Calculated properties

cubic intermetallic Co2WGa (space group Fm-3m, cubic), elements: metals | r2SCAN meta-GGA | formation energy of the most stable exchange antisite pair -0.57 eV
orthorhombic intermetallic Zr2Ni5Rh (space group Amm2, orthorhombic) | r2SCAN meta-GGA | volume per atom 13.3 A^3/atom